formula & case & functional & lower bound on the TS imaginary frequency [cm^-1] \\
\hline
silanol-terminated SiO$_{2}$(101) in the α-cristobalite structure, α$_{OH}$ = 4.9 OH/nm² (single silanols only) & reaction O-MoCl4* + N2H4 → O-MoCl3(NHNH2)* + HCl (co-reactant's ligand exchange; following O-H* + MoCl5 → O-MoCl4* + HCl; the grafted Mo is bonded to one O of the surface), surface cell area 1.63 nm² & r2SCAN+rVV10 & 139 \\